Computed values

formula  system  method  remark  E_elec(products) − E_elec(reactants) [eV]  reaction free energy at 200 °C with each gas at 1 bar [eV]  reaction free energy at 300 °C with each gas at 1 bar [eV]  reaction free energy at 400 °C with each gas at 1 bar [eV]
reaction Cu(acac)2(g) + CH3CH2OH(g) → Cu(s) + 2 Hacac(g) + CH3CHO(g)  Hacac: acetylacetone (enol), acac: acetylacetonate  optB88-vdW//rev-vdW-DF2  this method missed its lab check, putting depositions too far uphill  -0.23  -1.18  -1.34  -1.51
reaction 1/2 [NiCl2]2(g) + 2/3 SiH3CH3(g) → Ni(s) + 2/3 SiCl3CH3(g) + H2(g)  -  rev-vdW-DF2  this method missed its lab check, putting depositions too far uphill  -2.64  -2.67  -2.68  -2.68
the reaction WO2Cl2(g) + 3 H2(g) → W(s) + 2 HCl(g) + 2 H2O(g)  -  optB88-vdW//rev-vdW-DF2  this method missed its lab check, putting depositions too far uphill  1.15  1.37  1.34  1.32